Simulation summary

r2SCAN predicts that Ca4ClF7 (Pm) has a lattice constant a of 6.140 Å, a lattice constant b of 3.718 Å, a lattice constant c of 8.137 Å, a density of 2.973 g/cm³, a mean distance to the nearest neighbour of 2.292 Å and a β of the conventional cell of 98.62 °.

r2SCAN predicts that cubic NbCoSi (#216) (uniaxial [111] strain of +3%) has a lattice constant a of 5.624 Å, a density of 6.726 g/cm³, a mean distance to the nearest neighbour of 2.416 Å, a shortest distance from Si to its first shell of neighbours of 2.414 Å, a longest distance from Si to its first shell of neighbours of 2.497 Å and a mean transverse strain of -0.769 %.

r2SCAN gives orthorhombic NbWAsP (#44) a lattice constant a of 3.323 Å, a lattice constant b of 3.369 Å, a lattice constant c of 11.43 Å, a density of 9.932 g/cm³ and a mean distance to the nearest neighbour of 2.504 Å.

r2SCAN gives rhombohedral Ti₂CoAl₃ (#166) a lattice constant a of 5.067 Å, a lattice constant c of 11.81 Å, a density of 4.468 g/cm³, a mean distance to the nearest neighbour of 2.583 Å, a shortest distance from Co to its first shell of neighbours of 2.453 Å and a longest distance from Co to its first shell of neighbours of 2.453 Å.

r2SCAN gives monoclinic LuInNb₂O₈ (#8) a lattice constant a of 13.24 Å, a lattice constant b of 3.925 Å, a lattice constant c of 7.019 Å, a density of 5.744 g/cm³, a mean distance to the nearest neighbour of 1.951 Å and a β of the conventional cell of 106.9 °.

r2SCAN+rVV10 predicts that rhombohedral CrF₆ (#148) (remark: doubtful) has a lattice constant a of 4.737 Å, a lattice constant c of 13.00 Å, a mean distance to the nearest neighbour of 1.726 Å, a shortest distance from Cr to its first shell of neighbours of 1.726 Å and a longest distance from Cr to its first shell of neighbours of 1.726 Å.

r2SCAN+rVV10 gives orthorhombic ordered Sn₀.₅Ge₀.₅S₀.₅Se₀.₅ (#31) a lattice constant a of 3.869 Å, a lattice constant b of 11.14 Å, a lattice constant c of 4.483 Å, a density of 5.195 g/cm³, a mean distance to the nearest neighbour of 2.591 Å and a mean distance from Se to its 3 nearest neighbours of 2.569 Å.

PBEsol gives rhombohedral GdAlO₃ (#167) a lattice constant a of 5.284 Å, a lattice constant c of 12.70 Å, a density of 7.538 g/cm³ and a mean distance to the nearest neighbour of 1.969 Å. Experiment gives GdAlO3 (perovskite, Pnma) a density of 7.44 g/cm³ (from unit-cell volume).

r2SCAN predicts that tetragonal ZrRu₄Al₃ (#123) has a lattice constant a of 4.325 Å, a lattice constant c of 6.119 Å, a density of 8.362 g/cm³ and a mean distance to the nearest neighbour of 2.627 Å.

HSE06+D3 predicts that tetragonal OF₂ (#141) (at p = 1 GPa) has a lattice constant a of 7.011 Å, a lattice constant c of 7.401 Å, a density of 1.971 g/cm³, a mean distance to the nearest neighbour of 1.391 Å, a shortest distance from F to its first shell of neighbours of 1.391 Å and a longest distance from F to its first shell of neighbours of 1.391 Å.

r2SCAN predicts that orthorhombic Rb₃K₃Hg₃Te₂Se (#44) (at p = 1 GPa) has a lattice constant a of 5.776 Å, a lattice constant b of 17.38 Å, a lattice constant c of 8.234 Å, a density of 5.264 g/cm³, a mean distance to the nearest neighbour of 3.465 Å and a shortest distance from Rb to its first shell of neighbours of 3.400 Å.

r2SCAN predicts that tetragonal Ca₃Sc₂O₆ (#139) (at p = 6 GPa) has a lattice constant a of 3.932 Å, a lattice constant c of 18.62 Å, a density of 3.532 g/cm³, a mean distance to the nearest neighbour of 2.045 Å and a mean distance from the Sc site to its 5 nearest neighbours of 1.988 Å.